First-principles data

r2SCAN+D3(BJ) run on anatase titania in I41/amd, uniaxial [100] strain of +1.5% finished: wavenumber of the lowest-lying optical phonon at the Brillouin zone centre (negative if imaginary) = 118.9 cm-1, mean electronic dielectric constant ε∞ = 6.018, n∞ (orientational average) = 2.453; vs observed: unstrained TiO2 (anatase, I41/amd): electronic permittivity = 6.25 (at 600 nm), refractive index = 2.55 (visible)